[rev-vdW-DF2] solid Cu(C9H27Si4)(C5H8N2) (C9H27Si4 has SMILES C[Si](C)(C)[Si-]([Si](C)(C)C)[Si](C)(C)C, C5H8N2 has SMILES Cn1[c-][n+](C)cc1), molecular crystal, space group C2/c, 4 formula units per primitive cell: average Cu–C bond length = 1.916 angstrom, average Cu–Si bond length = 2.265 angstrom, shortest C···H contact between neighbouring molecules = 2.74 angstrom, shortest N···H contact between neighbouring molecules = 2.63 angstrom, shortest intermolecular d(H···H) = 2.27 angstrom, shortest Cu···C contact between neighbouring molecules = 3.73 angstrom